First-principles data

- Y2SnSi (space group P21/m): DFT (r2SCAN) volume-specific absorption cross-section σ_abs/V of a small sphere in H₂O (400–700 nm) 13 μm²/μm³, volume-specific absorption cross-section σ_abs/V of a small sphere in H₂O (700–1350 nm) 7.6 μm²/μm³
- TiCo₃H (titanium cobalt hydride) (space group Pm-3m): DFT (r2SCAN) volume-specific absorption cross-section σ_abs/V of a small sphere in H₂O (400–700 nm) 7.0 μm²/μm³, volume-specific absorption cross-section σ_abs/V of a small sphere in H₂O (700–1350 nm) 1.6 μm²/μm³
- ScTa2Ru5B2 (space group Cmmm): DFT (r2SCAN) volume-specific absorption cross-section σ_abs/V of a small sphere in H₂O (400–700 nm) 6.6 μm²/μm³, volume-specific absorption cross-section σ_abs/V of a small sphere in H₂O (700–1350 nm) 2.2 μm²/μm³
- La-Sc-Sn compound LaScSn₆ (space group P4/mmm): DFT (r2SCAN) volume-specific absorption cross-section σ_abs/V of a small sphere in H₂O (400–700 nm) 12 μm²/μm³, volume-specific absorption cross-section σ_abs/V of a small sphere in H₂O (700–1350 nm) 2.8 μm²/μm³
- Ti4Rh5Ga (space group P4/mmm): DFT (r2SCAN) volume-specific absorption cross-section σ_abs/V of a small sphere in H₂O (400–700 nm) 9.3 μm²/μm³, volume-specific absorption cross-section σ_abs/V of a small sphere in H₂O (700–1350 nm) 7.4 μm²/μm³
- Mg-Pd-Pt compound MgPdPt₂ (space group P4/mmm): DFT (r2SCAN) volume-specific absorption cross-section σ_abs/V of a small sphere in H₂O (400–700 nm) 16 μm²/μm³, volume-specific absorption cross-section σ_abs/V of a small sphere in H₂O (700–1350 nm) 3.9 μm²/μm³
- Ti₂Se₂S (space group R-3m): r2SCAN+rVV10 volume-specific absorption cross-section σ_abs/V of a small sphere in H₂O (400–700 nm) 14 μm²/μm³, volume-specific absorption cross-section σ_abs/V of a small sphere in H₂O (700–1350 nm) 8.6 μm²/μm³
- ordered Hf₀.₅Zr₀.₅N (space group P6₃/mmc): DFT (r2SCAN) volume-specific absorption cross-section σ_abs/V of a small sphere in H₂O (400–700 nm) 23 μm²/μm³, volume-specific absorption cross-section σ_abs/V of a small sphere in H₂O (700–1350 nm) 2.4 μm²/μm³
- Mg-Pd-Au compound MgPdAu₄ (space group C2/m): DFT (r2SCAN) volume-specific absorption cross-section σ_abs/V of a small sphere in H₂O (400–700 nm) 24 μm²/μm³, volume-specific absorption cross-section σ_abs/V of a small sphere in H₂O (700–1350 nm) 4.3 μm²/μm³
- SrRh₂SnSb (strontium rhodium tin antimonide) (space group P4/nmm): DFT (r2SCAN) volume-specific absorption cross-section σ_abs/V of a small sphere in H₂O (400–700 nm) 27 μm²/μm³, volume-specific absorption cross-section σ_abs/V of a small sphere in H₂O (700–1350 nm) 5.8 μm²/μm³
- La-Ir-Ga compound La₂Ir₅Ga₂ (space group R-3m): DFT (r2SCAN) volume-specific absorption cross-section σ_abs/V of a small sphere in H₂O (400–700 nm) 15 μm²/μm³, volume-specific absorption cross-section σ_abs/V of a small sphere in H₂O (700–1350 nm) 3.5 μm²/μm³
- Ca-Rh-Ag compound Ca₄RhAg (space group P4/mmm): DFT (r2SCAN) volume-specific absorption cross-section σ_abs/V of a small sphere in H₂O (400–700 nm) 34 μm²/μm³, volume-specific absorption cross-section σ_abs/V of a small sphere in H₂O (700–1350 nm) 4.7 μm²/μm³
- La-Pd-Al compound La₃Pd₄Al₄ (space group Immm): DFT (r2SCAN) volume-specific absorption cross-section σ_abs/V of a small sphere in H₂O (400–700 nm) 17 μm²/μm³, volume-specific absorption cross-section σ_abs/V of a small sphere in H₂O (700–1350 nm) 5.2 μm²/μm³
- TiMnGe (titanium manganese germanide) (space group P-62m): DFT (r2SCAN) volume-specific absorption cross-section σ_abs/V of a small sphere in H₂O (400–700 nm) 14 μm²/μm³, volume-specific absorption cross-section σ_abs/V of a small sphere in H₂O (700–1350 nm) 4.5 μm²/μm³
- Y2AuAs (space group Cmcm): DFT (r2SCAN) volume-specific absorption cross-section σ_abs/V of a small sphere in H₂O (400–700 nm) 17 μm²/μm³, volume-specific absorption cross-section σ_abs/V of a small sphere in H₂O (700–1350 nm) 9.0 μm²/μm³
- La₃Al₄Si₆ (lanthanum aluminum silicide) (space group P-3m1): DFT (r2SCAN) volume-specific absorption cross-section σ_abs/V of a small sphere in H₂O (400–700 nm) 12 μm²/μm³, volume-specific absorption cross-section σ_abs/V of a small sphere in H₂O (700–1350 nm) 7.2 μm²/μm³